DFT results

rhombohedral K₃SbSeS₃ (R3c) | r2SCAN+rVV10 | avg. Bader charge (K) 0.82 e | avg. Bader charge (Sb) 1.52 e | avg. Bader charge (Se) -0.90 e | avg. Bader charge (S) -1.02 e
monoclinic C₁₃H₁₁Cl₂N₃O₃ (P2₁) | r2SCAN+rVV10 shifted to the HSE06 gap | long-wavelength refractive index 1.89 | high-frequency dielectric constant 3.55 | n(589 nm) 1.99 | optical birefringence (λ → ∞) 0.575 | Δn at 589 nm 0.732 | Abbe number Vd 9.2